Calculated properties

formula  space group  system  functional  remark  result
amorphous HfO2 with 6.7 OH per nm²  -  band of the bend of OH bonded to two Hf (the 3rd highest in wavenumber of 7 such; one mode per cell) at the reacting site after the step O-HfCl3* + H2O → O-HfCl2(OH)* + HCl (earlier: HfCl4 binds at O-H and loses Cl as HCl), 1.2 nm² cell  r²SCAN+rVV10  such values missed their lab check in r2SCAN+rVV10; one small patch, and a learned potential made the glass; the product may have lower forms  harmonic frequency 876 cm-1; ω_harm (D in place of H) 658 cm-1
H-terminated Si(100)-(2×1) (one H per dimer atom)  -  band of the C-H stretch of CH2 bonded to C and N (the 4th highest in wavenumber of 4 such; one mode per cell) at the reacting site after the step Si-H* + Hf(NEt2)4 → Si-Hf(NEt2)3* + HNEt2, cell area 1.2 nm²  r²SCAN+rVV10  the product may have lower forms  harmonic frequency 2824 cm-1; 0→1 transition wavenumber (Morse oscillator estimate) 2686 cm-1; ω_harm (D in place of H) 2067 cm-1
H-terminated Ge(100)-(2×1) (one H per dimer atom)  -  band of the C-H stretch of CH2 bonded to C and N (the lower in wavenumber of 2 such; one mode per cell) at the reacting site after the step Ge-H* + Hf(NEtMe)4 → Ge-NEtMe* + HfH(NEtMe)3, cell area 1.3 nm²  rev-vdW-DF2  the product may have lower forms  harmonic frequency 2808 cm-1
alpha-cristobalite SiO2 (101) surface carrying 4.9 × 10¹⁴ single silanols/cm²  -  band of the O-H stretch of hydrogen-bonded OH bonded to Si (mixed with the O-H stretch of weakly hydrogen-bonded OH bonded to Hf and Si; the higher in wavenumber of 2 such; one mode per cell) at the reacting site after the step O-HfCl3* + glycol → O-HfCl2(OCH2CH2OH)* + HCl (earlier: HfCl4 binds at O-H and loses Cl as HCl), cell area 1.6 nm²  rev-vdW-DF2  such values missed their lab check in r2SCAN+rVV10; the product may have lower forms  harmonic frequency 3511 cm-1
hexagonal La2O3  P-3m1  Si on La's site, charge +1, nearly C3v symmetry, local vibrational mode: the 2nd highest of 3, mostly of atoms other than the defect's Si  HSE06 at r²SCAN's lattice  its lab check passed, but had no case like this  harmonic vibrational frequency 811 cm-1
2H-tungsten disulfide  -  substitutional N on the S site, 2H polytype, at the measured lattice, charge 0, C3v symmetry, local vibrational mode: the highest of 3  RPBE  -  harmonic vibrational frequency 594 cm-1
bare Mo(110)  -  band of the up-and-down vibration of H bonded to three Mo (mixed with the in-plane vibration of H bonded to three Mo; the lower in wavenumber of 2 such; one mode per cell) at the reacting site after the step SiH3* → SiH2* + H* (earlier: SiH4 dissociates at its bond to H), 1.1 nm² cell  DFT-PBEsol  such values missed their lab check in r2SCAN+rVV10; the product may have lower forms  harmonic frequency 1126 cm-1
β-Si3N4(0001) with NH2 and NH coverages of 6.0 and 6.0 nm⁻²  -  band of the wag of NH2 bonded to two Si (mixed with the twist of NH2 bonded to two Si; one mode per cell) at the reacting site before the step N-MoCl4* + NH3 → N-MoCl3(NH2)* + HCl (earlier: MoCl5 binds at N-H and loses Cl as HCl; one surface proton had also moved), cell area 1.5 nm²  r²SCAN+rVV10  such values missed their lab check in r2SCAN+rVV10  harmonic frequency 1249 cm-1; ω_harm (D in place of H) 963 cm-1
Ru(0001) covered by a quarter monolayer of hcp-hollow O in a (2×2) structure  -  band of the rock of CH3 bonded to Al and Ru (the higher in wavenumber of 2 such; one mode per cell) at the reacting site after the step AlMe3 → AlMe2* + Me*, cell area 1.0 nm²  DFT-PBEsol  such values missed their lab check in r2SCAN+rVV10; the product may have lower forms  harmonic frequency 604 cm-1
monoclinic zirconia  -  pair made of substitutional Ti on the Zr site and substitutional C on the O site, charge +4, at a 3-fold site of O, C1 symmetry, local vibrational mode: the highest of 2, mainly a stretch of O-C  RPBE at r²SCAN's lattice  its lab check passed, but had no case like this; the structure may be metastable in r2SCAN  harmonic vibrational frequency 1428 cm-1
amorphous InGaZnO4 with 6.9 OH per nm²  -  band of the skeletal bend at C bonded to three C and N (mixed with the rock of CH3 bonded to C; the 2nd highest in wavenumber of 3 such; one mode per cell) at the reacting site before the step O-SiH2(NHtBu)* + H2O → O-SiH2(OH)* + tBuNH2 (earlier: SiH2(NHtBu)2 binds at O-H and loses NHtBu as tBuNH2), 1.2 nm² cell  rev-vdW-DF2  such values missed their lab check in r2SCAN+rVV10; one small patch, and a learned potential made the glass  harmonic frequency 390 cm-1
2H-MoS2  P63/mmc  Cl on S's site next to N on S's site, 2H polytype, at the measured lattice, charge -1, Cs symmetry, local vibrational mode: the 2nd highest of 4  DFT-r2SCAN  -  harmonic vibrational frequency 580 cm-1; harmonic LVM frequency (defect nitrogen as ¹⁵N instead of ¹⁴N) 562 cm-1
zincblende boron arsenide  -  pair made of a H interstitial and antisite As on the B sublattice, charge +1, C3v symmetry, local vibrational mode: the 2nd highest of 2, a bend or wag of H across its bond to As, 2-fold degenerate  DFT-r2SCAN  the cell may be too small  harmonic vibrational frequency 1119 cm-1; ω_harm (64-site cell, 1 k-point) 1113 cm-1; harmonic frequency with the defect's H replaced by D 823 cm-1
hydroxylated α-Al2O3(0001), with 15.3 bridging OH per nm²  -  band of the O-H stretch of weakly hydrogen-bonded OH bonded to two Al (3 modes per cell) at the reacting site after the step O-H* + HfI4 → O-HfI3* + HI, 1.4 nm² cell  r²SCAN+rVV10  such values missed their lab check in r2SCAN+rVV10; the product may have lower forms  intensity-weighted average harmonic wavenumber 3747 cm-1; ω_harm (D in place of H) 2730 cm-1
Rh(111) with no preadsorbed species  -  gain peak (mostly the antisymmetric C-H stretch of CH3 bonded to C; the higher in wavenumber of 2 such) in the infrared difference spectrum (after less before, reacting groups only, field normal to the surface, 20 cm-1 line width) of the step ZnEt2 → ZnEt* + Et*, cell area 1.0 nm²  r²SCAN+rVV10  such values missed their lab check in r2SCAN+rVV10; the product may have lower forms  harmonic frequency 3035 cm-1
bare W(110)  -  band of the C-O stretch of CO bonded to Mo (the highest in wavenumber of 3 such; one mode per cell) at the reacting site after the step Mo(CO)6 → Mo(CO)5* + CO*, 1.1 nm² cell  r²SCAN+rVV10  such values missed their lab check in r2SCAN+rVV10; the product may have lower forms  harmonic frequency 2102 cm-1
wurtzite GaN  P63mc  Be on Ga's site next to interstitial F, charge -1, Cs symmetry, local vibrational mode: the 7th highest of 7, in a phonon gap  DFT-r2SCAN  its lab check passed, but had no case like this  harmonic vibrational frequency 464 cm-1
2H-aluminum nitride  -  pair made of a N vacancy and substitutional C on the N site, charge +1, Cs symmetry, local vibrational mode: the only one, mainly a stretch of Al-C  PBEsol at r²SCAN's lattice  may lie within the host's longitudinal optical band  harmonic vibrational frequency 891 cm-1
zincite (zinc oxide)  -  pair made of a Li interstitial and substitutional Cu on the Zn site, charge 0, Cs symmetry, local vibrational mode: the highest of 7, mostly of atoms other than the defect's Li  PBEsol at r²SCAN's lattice  its lab check passed, but had no case like this  harmonic vibrational frequency 668 cm-1
CuAu-type In0.5Ga0.5As  -  pair made of an As vacancy and substitutional Be on the Ga site, In and Ga in alternate (001) planes (the real alloy is mostly random), charge +2, Cs symmetry, local vibrational mode: the 2nd highest of 3  PBEsol at r²SCAN's lattice  -  ω_harm (64-site cell, 1 k-point) 524 cm-1
cubic gallium phosphide  -  pair made of substitutional Si on the Ga site and substitutional N on the P site, charge 0, C3v symmetry, local vibrational mode: the 2nd highest of 2, shared by the defect's N and Si, 2-fold degenerate  PBEsol at r²SCAN's lattice  -  ω_harm (64-site cell, 1 k-point) 418 cm-1
zincblende indium phosphide  -  pair made of substitutional Si on the In site and substitutional O on the P site, charge 0, Cs symmetry, local vibrational mode: the highest of 8, mainly a stretch of Si-O  RPBE at r²SCAN's lattice  -  ω_harm (64-site cell, 1 k-point) 827 cm-1
4H-SiC  P63mc  P on Si's site next to interstitial F, 4H polytype, charge 0, Cs symmetry, local vibrational mode: the highest of 2 found about its light atoms, mostly of atoms other than the defect's P and F, in a phonon gap  PBEsol at r²SCAN's lattice  its lab check passed, but had no case like this; further local modes may be missing  harmonic vibrational frequency 696 cm-1
cuprous oxide  Pn-3m  pair made of an O vacancy and substitutional N on the O site, charge 0, Cs but nearly C2v symmetry, local vibrational mode: the highest of 3  RPBE at r²SCAN's lattice  its lab check passed, but had no case like this  harmonic vibrational frequency 728 cm-1
Ir(111) with no preadsorbed species  -  band of the skeletal bend at C bonded to Co, Ir and O (mixed with the symmetric Co-C stretch of CH bonded to two C and Co; skeletal bend at Ir bonded to C, Co and 9 Ir; the 3rd highest in wavenumber of 3 such; one mode per cell) at the reacting site after the step CoCp(CO)2 → Co(C5H5)(CO)* + CO*, cell area 1.0 nm²  rev-vdW-DF2  such values missed their lab check in r2SCAN+rVV10; the product may have lower forms  harmonic frequency 401 cm-1
magnesium oxide  Fm-3m  pair made of substitutional Na on the Mg site and substitutional B on the Mg site, charge -1, Cs symmetry, local vibrational mode: the 2nd highest of 3  RPBE at r²SCAN's lattice  its lab check passed, but had no case like this  harmonic vibrational frequency 742 cm-1